Computed values

crystal & symmetry & system & method & result \\
\hline
Ti3Ta2Ru4Co & P4mm & neutral Ti-on-Ta antisite (site 1 of 2), 40-atom cell & HSE12s & density of states within about 0.4 eV of the Fermi energy 0.526 states/eV per atom \\
Y₂PdGa & P4/mmm, no. 123 & - & GGA-PBEsol & density of states within about 0.2 eV of the Fermi energy 0.535 states/eV per atom; average v_F 4.233 10⁵ m/s; Voigt–Reuss–Hill shear modulus 33.35 GPa; modulus of elasticity (Hill average) 88.33 GPa; elastic constant C11 125.2 GPa; elastic constant C12 62.95 GPa \\